Simulation summary

Task: estimate the r²SCAN+rVV10 result for vacancy-compensated Tb-doped Pca2₁ ZrO2, Tb on 6.25% of cation sites and vacancies on 1.56% of O sites (mechanically free, single Zr30Tb2O63 SQS, monodomain, long axis as 1, polarization as 3, sign of P taken from the fluorite reference) (remark: not checked against measurements).
Answer: piezoelectric charge coefficient (d33) -2.0 pm/V, piezoelectric charge coefficient (d31) -0.1 pm/V, piezoelectric charge coefficient (d32) -3.8 pm/V, piezoelectric charge coefficient (d15) -0.5 pm/V, piezoelectric charge coefficient (d24) 10.9 pm/V and d33,f piezo coefficient of a clamped thin film (c-axis direction) -3.29 pm/V

Q: What does r²SCAN give for Li/Sc co-substituted wurtzite ZnO with cation-site fractions of 16.7% Li and 16.7% Sc (zero pressure, one Zn32Li8Sc8O48 SQS, single-domain state) (remark: the same calculation in r2SCAN+rVV10 missed its lab check)?
A: The piezoelectric charge coefficient (d33) is 43.2 pm/V, the piezoelectric charge coefficient (d31) is -16.4 pm/V, the piezoelectric charge coefficient (d15) is -9.1 pm/V and the d33,f piezo coefficient of a clamped thin film (c-axis direction) is 18.59 pm/V.

Task: estimate the HSE result for wurtzite ZnO with Sc on 4.17% of the cation sites and compensating vacancies on 2.08% of the cation sites (stress-free, one quasi-random Zn45Sc2O48 cell, single domain) (remark: the same calculation in r2SCAN+rVV10 missed its lab check; functionals disagree widely).
Answer: piezoelectric charge coefficient (d33) 16.4 pm/V and d33,f piezo coefficient of a clamped thin film (c-axis direction) 9.04 pm/V

Q: What does DFT-LDA give for polar orthorhombic (Pca21) HfO2 with Ti on 9.38% of the cation sites (stress-free, one quasi-random Hf29Ti3O64 cell, single domain, axis 1 the long one and 3 along the polarization as counted from fluorite) (remark: not checked against measurements)?
A: The piezoelectric charge coefficient (d33) is -2.7 pm/V, the piezoelectric charge coefficient (d31) is -3.9 pm/V, the piezoelectric charge coefficient (d32) is -2.0 pm/V, the piezoelectric charge coefficient (d15) is -4.1 pm/V, the piezoelectric charge coefficient (d24) is 8.2 pm/V and the d33,f piezo coefficient of a clamped thin film (c-axis direction) is -4.49 pm/V.